First-principles data

Compound; Symmetry; Case; Theory; Remark; Result
Al4PAs2Sb; I-42m; (1 0 0) facet, slab thickness = 14.4 Å; r2SCAN+rVV10; -; electron affinity 4.68 eV
CrAl; Pnma; -; MGGAC; doubtful; maximum local spin moment 2.676 μ_B
Ta3Al2C; P4_132; (0 0 1) facet, slab thickness = 7.0 Å; PET-OMAD-S (machine-learned potential); -; surface energy per unit area 2.93 J m-2
Ga2GeSe; I-42d; -; HSE06 hybrid DFT; -; V/N 24.0 Å^3/atom